Calculated properties

h-BN (monolayer, free-standing), defect: Ta_B / HSE / q at EF = E_VBM + Eg/2: 0.00 e / highest accessible stable charge state q: 1 e / most negative thermodynamically stable charge: -1 e
intralayer Mo interstitial in free-standing monolayer 2H-MoSe2 / dielectric-dependent range-separated hybrid r2SCAN / q at EF = E_VBM + Eg/2: 0.00 e / highest accessible stable charge state q: 2 e / most negative thermodynamically stable charge: -1 e